1. methylated amorphous SiO2 (a model of SiOCH), with 2.8 Si-CH3 and 1.4 OH per nm², carrying the product of O-H* + Ru(C6H6)(chd) → O-Ru(C6H6)(chd·H)*, reaction Ru(C6H6)(chd·H)* + H2 → RuH(C6H6)(chd·H)* + H* (with that H on an atom that held the fragment), 1.45 nm² cell: HSE06-D3(BJ)//r2SCAN+rVV10 (remark: not checked against measurements; a product has no bond to the surface, and might desorb; one patch of a glass that a learned potential made; other bonds change too; the slab may have a lower form) adsorbed-product state energy with respect to the isolated reactants -0.57 eV
2. bare Mo(110), reaction [C4H10N]* + MoO2Cl2 → Cl* + [C4H10N]MoO2Cl* at a full inhibitor layer of butylamine (bound by BuNH2 → C4H10N* + ½ H2; 5.9 per nm²), 1.54 nm² cell: optB88-vdW//r2SCAN+rVV10 (remark: not checked against measurements; other bonds change too) adsorbed-product state energy with respect to the isolated reactants -2.07 eV, ΔE, separated reactants → separated products 0.50 eV
3. the reaction CCCCC* → CCCC* + C* on Ru(10-15): rev-vdW-DF2 (remark: not checked against measurements) energy of reaction with all species adsorbed separately -0.62 eV